With MACE-MPA-0 (machine-learned potential), we obtain for TiMnCo4 [F-43m] a VRH shear modulus G of 71.10 GPa, a Young's modulus E in the Hill approximation of 186.2 GPa, an elastic tensor component C11 of 242.2 GPa, an elastic tensor component C12 of 122.8 GPa, an elastic tensor component C44 of 79.88 GPa and a Poisson's ratio νH in the Hill approximation of 0.309. Calculations on NbNi7 [Fm-3m, #225] with DFT (PBEsol) (remark: doubtful) yield a magnetic moment per atom of 0.2 μ_B/atom.